Calculated properties

Within DFT-PBEsol, Ta2HfMgO8 in C2 is found to have a directional harmonic mean hole mass ⟨1/mh*⟩⁻¹ of 2.545 mₑ.